Computed values

| Compound | Space group | System | Method | Remark | Result |
|---|---|---|---|---|---|
| Si(OEt)4 adsorbed on Si(110), with one H on each top Si atom | - | coverage 0.80 per nm², intact | r²SCAN+rVV10 | not checked against measurements | E_ad (negative values indicate attraction to the surface) -0.60 eV |
| LaAlO3 (perovskite) | - | (001) film at +2% biaxial strain, space group Imma, pseudocubic axes a ≤ b | LDA | not checked against measurements | lattice constant a 3.823 Å; cell parameter along the b axis 3.823 Å; lattice constant c 3.689 Å; formula unit volume V_fu 53.93 Å³; mean octahedron–anion–octahedron bond angle 167.7 deg |
| a-HfO2 on a-SiO2 (model 2) | - | Si atom (bonded to 4 O at 1.60 to 1.62 Å; 4.4 Å into the amorphous SiO2 from the interface) in a stack | PBEsol ΔSCF on HSE06 geometries | atoms' shifts narrowly missed their lab check; one small model of the interface; the frozen core made Si's shifts 12% too large in test molecules | Si 2p core-level shift with respect to the mean binding energy in the a-SiO2 interior -0.20 eV; Si 2p XPS shift (initial-state part, referenced to the average peak position inside the amorphous SiO2 film) -0.16 eV; final-state contribution to the Si 2p core-level shift relative to the mean line inside the amorphous SiO2 -0.04 eV |
| α-cristobalite SiO2(101) (Si-H coverage 4.9 nm⁻²) | - | reaction Si-H* + MoOCl4 → Si-(MoOCl4·H)*, 1.63 nm² cell | HSE06-D3(BJ)//r²SCAN+rVV10 | r2SCAN+rVV10 missed its lab check on barriers | activation energy E_a referenced to the adsorbed state 1.44 eV; ΔE_TS (vs. separated reactants) 0.75 eV |
| BN | No. 216 | iron substitutional on boron | r²SCAN | - | number of unpaired spins in charge state +1 0.0; number of unpaired spins in charge state -1 4; number of unpaired spins in charge state -2 3; local magnetic moment on the Fe atom in charge state -1, within its PAW sphere 3.17 μB; local magnetic moment on the Fe atom in charge state -2, within its PAW sphere 2.23 μB |
| C | Fd-3m | interstitial Fe, charge -1, 1 unpaired electron, no free-carrier scattering | PBEsol (partly with r²SCAN force constants) + T-matrix and Boltzmann transport | the same calculation in r2SCAN missed its lab check on dopants that give free carriers; leaves out scattering by the defect's spin or reorientation; rough, as its spin state depends on the k-points; sensitive to a small gap between the defect's levels | κ_ph (T = 300 K, n_def = 1 × 10¹⁷ cm⁻³) 2280 W/m-K; lattice thermal conductivity at 300 K for a defect concentration of 1 × 10¹⁸ cm⁻³ 2000 W/m-K; phonon thermal conductivity at 300 K and a defect density of 1 × 10¹⁹ cm⁻³ 1070 W/m-K; lattice thermal conductivity at 300 K for a defect concentration of 1 × 10²⁰ cm⁻³ 296 W/m-K |
| aqueous-phase silicon–nitrogen bond scission by two HF in silicon nitride modeled as the Si(NHSiH3)3-NH2 cluster | - | 3 further explicit waters, etchant at 1 mol/L, its parts already together, associative path | ωB97M-V/SMD//B3LYP-D4 | this method missed its lab check; ωB97M-V's Si-N barriers are far below those from measured etch rates | Δ‡G at 25 °C (greatest increase from the reactants or any preceding local minimum) 25.8 kJ/mol; log10 of the per-bond transition state theory rate in s⁻¹ at 25 °C with 1 M preformed etchant complex 8.3 |
| a-Ga-Zn-O (cation ratio Ga:Zn = 5:1) | - | O atom (of a hydroxyl; neighbours Ga at 1.88 Å (which has 5 O), Zn at 2.20 Å (5 O); H at 0.964 Å; 0.96 Å from the defect) at interstitial H (charge -1; as a hydroxyl; nearest metals Ga at 2.6 Å, Zn at 2.7 Å, Ga at 3.1 Å, Ga at 3.2 Å and Ga at 3.3 Å) | HSE06 ΔSCF on r²SCAN geometries | a learned potential made the glass; metals trap two of the electrons, and in HSE06 such forms are almost never as stable as charge +1; includes a lasting rearrangement of the glass; without the cell's charged background, about 0.2 eV higher per unit of positive charge | ΔE_B(O 1s) with respect to the pristine-film O average -0.17 eV |